Calculated properties

clean MgO(100) after replacing O with 2 Cl at 0.7 nm⁻², recoil ejection of Mg from the surface, out-of-plane outward kick to Mg, surface bonds 4 Mg-O and 1 Mg-Cl, 2.45 Å below the highest atom, 1.41 nm² cell, T 0 K / PBEsol on r²SCAN geometries (remark: not checked against measurements) / energy to remove a neutral Mg atom to infinity without relaxation: 9.91 eV
bare Si0.5Ge0.5(100), with buckled dimers (p(2×2)), recoil ejection of Si from the surface, kick along the outward normal to the Si atom, which has 3 Si-Ge and 1 Si-Si bonds to the surface and lies 1.55 Å below the highest atom, 1.22 nm² cell at 0 K, one trajectory after a recoil of 9.686 eV / r²SCAN molecular dynamics / silicon height increase Δh at 6.72 fs: 0.54 Å / silicon height increase Δh at 14.07 fs: 1.07 Å / silicon height increase Δh at 20.79 fs: 1.50 Å / silicon height increase Δh at 29.3 fs: 2.01 Å / silicon height increase Δh at 38.2 fs: 2.50 Å / silicon height increase Δh at 49.73 fs: 3.07 Å
a bilayer of PtSSe (Se-Pt-S from the bottom) on PtS2 sliding from AbC AcB to AbC BaC stacking, sites lettered from the bottom, anions in capitals, strained to a common lattice / LDA (remark: not checked against measurements; the LDA lacks long-range dispersion) / Eb in AbC AcB stacking: 15.69 meV/Å²
bilayer of MoSiGeN4 (N-Si-N-Mo-N-Ge-N from the bottom) on MoSiGeN4 (N-Ge-N-Mo-N-Si-N from the bottom) sliding from AbBcBbA BcCaCcB to AbBcBbA CaAbAaC stacking, atomic planes listed from the bottom, A/B/C for anions and a/b/c for cations / rev-vdW-DF2 (remark: the same calculation in r2SCAN+rVV10 missed its lab check) / shear domain wall width (Frenkel-Kontorova model): 6.69 nm
reaction AlI3* → AlI2* + I* on Al-terminated θ-CuAl2(001) precovered with 2.2 dmap per nm², 1.83 nm² cell, dmap: 1-dimethylamino-2-propoxide / harmonic transition-state theory on optB88-vdW//rev-vdW-DF2 (remark: the same calculation in rev-vdW-DF2 missed its lab check on clean surfaces' barriers; the surface itself rearranges; any barrier to entering the layer is left out; may be too fast, as any rise to the separated fragments isn't counted) / log10(reaction probability per collision from the gas) at 300 °C, site blocking by the layer ignored: 0.0
Ga-Zn-O in the amorphous phase (Ga:Zn at. ratio 1:2), O atom (bonded to 1 Ga and 3 Zn; 3.63 Å from the defect) at interstitial H (charge -1; as a hydroxyl; nearest metals Zn at 2.5 Å, Zn at 2.6 Å, Ga at 2.7 Å, Zn at 2.7 Å and Ga at 2.7 Å) / r2SCAN (remark: such values missed their lab check; a learned potential made the glass; metals trap two of the electrons, and in HSE06 such forms are almost never as stable as charge +1; includes a lasting rearrangement of the glass) / C_Q (e²qQ/h) of ¹⁷O: 3.31 MHz / ηQ: 0.72
clean Ge(100)-p(2×2) with buckled dimers, C atom (in C6H14N; bonded to H, N and 2 C; one of 2 alike) of the adsorbed product of the step SiH3(NiPr2) → SiH3* + NiPr2*, adsorbate coverage of 0.78 per nm² / r²SCAN ΔSCF on r²SCAN+rVV10 geometries (remark: not checked against measurements; the product may have lower forms) / core-level C 1s binding-energy shift (relative to C bonded to H, N and 2 C in gaseous SiH3(NiPr2)): -1.03 eV / initial-state part of the C 1s shift (relative to C bonded to H, N and 2 C in gaseous SiH3(NiPr2)): 0.56 eV / final-state (screening) part of the C 1s shift (relative to C bonded to H, N and 2 C in gaseous SiH3(NiPr2)): -1.59 eV
C-doped InSb (F-43m, 4.5×10²⁰ cm⁻³, 3.12% of Sb sites substituted), regular array of uncharged dopant atoms, r2SCAN+rVV10-optimized cell of the undoped host, spin-orbit effects omitted / LAK on r²SCAN geometries (remark: the same calculation in HSE06 missed its lab check) / calculated doping-induced change in the separation of the host-like conduction and valence band edges: -0.246 eV